Pb2SeSO6, sheet by PBEsol -> mean nearest-neighbor separation 1.767 Å, vertical distance between the top and bottom atoms 2.655 Å, a 5.756 Å, b-axis lattice constant 6.660 Å, average nearest-neighbor distance around Se (CN = 3) 1.727 Å, average nearest-neighbor distance around S (CN = 3) 1.556 Å
orthorhombic MoWNb (Fmm2, No. 42), (0 1 0) slab, 4.5 Å thick film by PBE -> work function φ 4.7 eV
SnGeO4 (Cmmm), (010) surface, 6.6 Å film by PBE+D3 -> calculated band-gap energy 1.1 eV
monoclinic SnSi$_{2}$O$_{6}$ (C2, No. 5), neutral O monovacancy (V$_{O}$) (site 2 of 3), 36-atom supercell, elemental reference states by SevenNet-l3i5 (machine-learned potential) -> defect formation energy 5.3 eV
monoclinic SnZnAg$_{2}$O$_{4}$ (C2/m, No. 12), (0 1 0) slab, 8.0 Å thick film by HSE06 (remark: doubtful: the step to a band edge, which was taken from another method's bands, may not hold here) -> calculated band-gap energy 1.0 eV
wurtzite BeO, (10-10) slab, 4.7 Å thick film by PBE (remark: doubtful) -> calculated band-gap energy 6.3 eV; vs measured: bulk BeO (P63mc): band gap 10.59 eV (ground-state structure, not zinc-blende)
rock salt CsF (Fm-3m, No. 225), Cs-site K (K$_{Cs}$), 1/16 substitution by rev-vdW-DF2 -> calculated max. energy gap near E$_{F}$ 5.296 eV, calculated energy separation between the highest filled and lowest empty states 5.296 eV; vs measured: undoped CsF (Fm-3m): band gap 10.0 eV
ZrSeS, two-dimensional structure by PBE -> electron affinity χ 5.1 eV
tetragonal Sc$_{2}$YN$_{3}$ (I4/mmm, No. 139), N-site O (O$_{N}$) (next to 5 Sc and 1 Y), 1/15 substitution by PBEsol -> substitution energy E$_{sub}$ -3.2 eV
HfTiS4 (Pc), (010) surface, 18.6 Å film by PBE -> electron affinity χ 5.3 eV
HfZrAs4 (Pmn21), (100) surface, 3.7 Å film by vdW-DF-C09 -> work function φ 4.4 eV
orthorhombic Si$_{3}$C$_{2}$Ge (C222$_{1}$, No. 20), (1 1 0) slab, 9.1 Å thick film by LDA -> ionization potential 4.8 eV
orthorhombic MoW$_{2}$ (Cmmm, No. 65), (0 1 0) slab, 9.5 Å thick film by r2SCAN (remark: doubtful: it includes the strain energy of another functional's geometry) -> surface formation energy 3.9 J/m2
hexagonal Na$_{3}$Sb, (10-10) slab, 4.6 Å thick film by WC -> ionization potential 2.8 eV; vs measured: Na3Sb (P63/mmc): ionisation energy 3.1 eV (film, photoelectric threshold energy, photoemission threshold)
FeB-type TiSi (Pnma, No. 62), (0 0 1) slab, 9.9 Å thick film by PET-OMAD-S (machine-learned potential) -> surface formation energy 2.5 J/m2
trigonal GaInPAs (P3m1, No. 156), (11-20) slab, 8.1 Å thick film by r2SCAN -> electron affinity χ 3.7 eV
monoclinic SnSi$_{4}$ (C2/m, No. 12) by PBE -> a 6.976 Å, b-axis lattice constant 4.030 Å, c lattice constant 16.68 Å
trigonal ZnMg$_{2}$O$_{3}$ (P-3m1, No. 164), (11-20) slab, 9.0 Å thick film by HSE06 -> electron affinity χ 2.7 eV
monoclinic Al$_{2}$Ga$_{4}$P$_{5}$N (C2, No. 5), Al-site Pb (Pb$_{Al}$), 1/6 substitution by PBEsol -> substitution energy E$_{sub}$ 2.7 eV
rhombohedral AlIn$_{2}$ScO$_{6}$ (R3, No. 146), Sc-site Pb (Pb$_{Sc}$), 1/4 substitution by r2SCAN (remark: doubtful) -> net spin magnetization integrated over the cell 1 Bohr magnetons
Al3PSb2 (Cm), Ge substituting for P, 1 in 5 by PW91 -> calculated max. energy gap near E$_{F}$ 0.923 eV, calculated energy separation between the highest filled and lowest empty states 0.000 eV
rhombohedral GeSb$_{2}$Se$_{2}$Te$_{2}$ (R-3m, No. 166) by r²SCAN+rVV10 (remark: doubtful: it includes the strain energy of another functional's geometry) -> ΔE$_{f}$ 0.0 eV/atom
monoclinic Al$_{3}$La$_{3}$N$_{2}$O$_{6}$ (Cm, No. 8) by HSE06@PBE -> calculated max. energy gap near E$_{F}$ 3.733 eV, calculated energy separation between the highest filled and lowest empty states 3.733 eV
Sc2InAlO6 (R3), neutral O interstitial, 40-atom cell, from the pure elements by LDA (remark: doubtful: it includes the strain energy of another functional's geometry) -> defect formation energy 1.0 eV